{"compound": "thermal ALD of Mo on Mo(111) using CpMo(CO)2(NO) followed by O2", "system": "doses: 10 Pa for 2 s then 100 Pa for 10 s, with 5 s purges", "method": "a mean-field microkinetic model on optB88-vdW//rev-vdW-DF2 (worse than guessing on published processes)", "remark": "this model missed its lab check; the growth of metal is probably false, as such processes give oxides; the precursor already loosens a ligand as it lands; the model has no sink for the precursor's carbon, so any that stays limits growth; saturation is unsure, as dense layers rebuild the surface; no growth of Mo, with solid MoO2 favoured; that may be false, as this functional puts deposition too far uphill", "net growth per cycle (GPC) of Mo at 100 °C [atoms/nm²]": 0.00, "net growth per cycle (GPC) of Mo at 200 °C [atoms/nm²]": 0.00}